Computed values

Q: What does LDA give for a perovskite (SrTiO3)_4 cell with Zn occupying 1 and Nb occupying 2 of the Ti positions (stress-free P1 cell, most stable ordering found, pseudocubic frame with a ≤ b ≤ c) (remark: not checked against measurements)?
A: The lattice constant a is 3.919 Å, the lattice constant b is 3.929 Å, the lattice constant c is 3.930 Å, the volume per formula unit is 60.51 Å³, the mean bond angle at the anions that join octahedra is 162.7 degrees and the largest deviation of a cell angle from 90° is 0.2 degrees.

Task: estimate the r²SCAN result for layered hexagonal (held flat) AlN with Sc on 16.7% of the cation sites, with the dopants filling adjacent basal planes in turn (stress-free, Al40Sc8N48 cell).
Answer: lattice constant a 3.380 Å and lattice constant c 4.187 Å

Q: What does GGA-PBEsol give for rutile TiO2 with 2 Al for Ti and 1 O vacancy in 16 formula units (lowest arrangement found, (101) film clamped to the lattice of IrO2, space group P1, the ideal rutile cell's axes) (remark: not checked against measurements; the rutile cell can't hold a distortion that may lower it; functionals give different space groups; for one orientation of the dopants)?
A: The lattice constant a is 4.627 Å, the lattice constant b is 4.473 Å, the lattice constant c is 2.942 Å, the volume per formula unit is 30.44 Å³ and the largest deviation of a cell angle from 90° is 1.1 degrees.

Task: estimate the r²SCAN+rVV10 result for TiO2 in the rutile structure with La on 2 of the Ti sites and 1 O site left vacant in 8 formula units (lowest-energy configuration found, (110) film under +2% biaxial strain, space group P1, ideal rutile axes with a ≤ b) (remark: not checked against measurements; the rutile cell is partly reconstructed; for one orientation of the dopants).
Answer: lattice constant a 4.978 Å, lattice constant b 5.013 Å, lattice constant c 3.178 Å, volume per formula unit 38.94 Å³ and largest deviation of a cell angle from 90° 9.3 degrees